Calculated properties

We ran revTPSS on Ca2AuO2I [R-3m] (remark: doubtful: it includes the strain energy of another functional's geometry) and found that its ΔHf is -1.91 eV/atom.